Calculated properties

r²SCAN+rVV10 run on a free-standing (100) film of 5 cation layers cut from polar orthorhombic (Pmn21) HfO2, indexed on a 3.4 × 5.1 × 3.8 Å cell, bare (remark: not checked against measurements) finished: polar displacement in the film's middle as a share of the bulk's (along the bulk's direction) = 107 %, polar displacement of the cations relative to the anions in the film's middle (in-plane magnitude) = 0.339 Å, polar displacement of the cations relative to the anions in the film's middle (out-of-plane magnitude) = 0.000 Å
r2SCAN run on O_i in amorphous Ga2O3, -1 charge state, O coordinated to three Ga atoms at 1.96, 2.03 and 2.11 Å (remark: a learned potential made the glass) finished: Bader charge of that O = -1.01 e